formula; symmetry; system; theory; computed min. direct gap [eV]
ordered In₀.₄Ga₀.₄Al₀.₂P; Cm; biaxial ε∥ = +1%, (010) plane; PBEsol; 1.189